[RPA@r²SCAN] CaZnO2 (P4/mmm): energy of formation = -2.2 eV/atom
[rev-vdW-DF2] scandium tantalate (Pnc2) (remark: doubtful: it includes the strain energy of another functional's geometry): energy of formation = -3.4 eV/atom
[DFT-r2SCAN] Sr2CdAu (Amm2): energy of formation = -0.6 eV/atom
[DFT-r2SCAN] cubic BaF2 (Fm-3m), started as C2/m: energy of formation = -4.2 eV/atom; vs observed: formation enthalpy = -1207.1 kJ/mol (298 K)
[rVV10] Sr5SSe4 (I4/mmm) (remark: doubtful: it includes the strain energy of another functional's geometry): energy of formation = -2.1 eV/atom
[PET-OMAD-S+D3(BJ) (machine-learned potential)] SrBe2P2 (P-3m1): energy of formation = -0.7 eV/atom
[DFT-r2SCAN] Ba2ZrTaO6 (P4/mmm): energy of formation = -3.4 eV/atom
[DFT-r2SCAN] K2CdGeSe4 (I-42m): energy of formation = -1.0 eV/atom
[DFT (LDA)] CuAgB2O4 (C2) (remark: doubtful: it includes the strain energy of another functional's geometry): energy of formation = -1.7 eV/atom
[MACE-MPA-0+D3(BJ) (machine-learned potential)] magnesium aluminum oxide (Cmcm): energy of formation = -3.1 eV/atom; vs observed: MgAl2O4 (Fd-3m): formation enthalpy = -2299.9 kJ/mol (298 K)
[DFT-HSE06] In2B2P3As (R3m): energy of formation = 0.1 eV/atom
[DFT-r2SCAN] Y4AgZn (P4/mmm): energy of formation = -0.2 eV/atom